DFT results

Within RPBE, the L10 PtZn (101) surface is found to have a DFT (RPBE) adsorption energy for H* of -0.26 eV.